Calculated properties

Q: What does r²SCAN give for V3Br7Cl (space group P3m1)?
A: The Curie temperature is 76 K, the mean field temperature is 111 K, the Curie Weiss temperature is 111 K, the magnon bandwidth is 37 meV, the spin wave stiffness is 78 meV Å² and the exchange stiffness is 0.77 pJ/m.

Task: estimate the r²SCAN result for Sc2Ir2Ga (space group Immm).
Answer: quadrupole coupling size (Ir) 794 MHz and highest NQR line (Ir) 441 MHz

Q: What does r²SCAN + SOC give for monoclinic chromium iron germanide (CrFeGe₂) (space group P2₁)?
A: The orbital moments (spins along b, Cr) is 0.003 μB, the orbital moments (spins along b, Fe) is 0.063 μB, the orbital moments (spins along [1 0 0.69], Cr) is 0.003 μB and the orbital moments (spins along [1 0 0.69], Fe) is 0.067 μB.

Task: estimate the r²SCAN + SOC result for Sc4TiAl3 (space group P4/mmm).
Answer: orbital moments (spins along c, Sc) -0.003 μB, orbital moments (spins along a, Sc) -0.002 μB and orbital moments (spins along a, Ti) -0.016 μB

Task: estimate the vdW-DF-cx result for cubic intermetallic MgCu₂ (space group Fd-3m).
Answer: isotropic shear modulus 40.2 GPa, isotropic Young's modulus 106 GPa, isotropic Poisson's ratio 0.319, elastic constant C11 139 GPa, elastic constant C12 76.9 GPa and elastic constant C13 76.9 GPa
Measurements on it find a shear modulus of 36 GPa (Voigt average from measured stiffnesses), a C11 of 125 GPa and a C12 of 71.7 GPa.

Q: What does r²SCAN + SOC give for tetragonal intermetallic NbNi₁₄Sn (space group P4/mmm)?
A: The orbital moments (spins along a, Nb) is -0.005 μB.

Q: What does r²SCAN give for orthorhombic intermetallic Tm₂Au (space group Pnma)?
A: The field gradient Vzz (Au) is -18.8 ×10²¹ V/m², the field gradient's asymmetry (Au) is 0.99, the quadrupole coupling size (Au) is 249 MHz and the highest NQR line (Au) is 143 MHz.

Task: estimate the r²SCAN result for tetragonal scandium gold aluminum carbide (Sc₂AuAlC) (space group P4/mmm).
Answer: field gradient Vzz (Au) 9.36 ×10²¹ V/m² and field gradient's asymmetry (Au) 0.00